When Mo at the Σ5 (210)[001] symmetric tilt grain boundary in bcc W (one solute atom per 0.90 nm²) is calculated with r²SCAN (remark: not checked against measurements), the surface segregation energy from a substitutional site in bulk W, solute left at its as-cleaved site (negative if bound) is -0.53 eV.

We ran r²SCAN on Si at the coincidence interface of W(001) with TiN(001) (one solute atom per 0.80 nm², matched at 8:9 surface cells, rotated by 45°, TiN strained by -0.2% and -0.2%) (remark: not checked against measurements; an idealized interface, with no sites tried inside the TiN) and found that its solute free-surface segregation energy, W fracture surface vs bulk W substitutional site (negative if favourable) is -2.89 eV.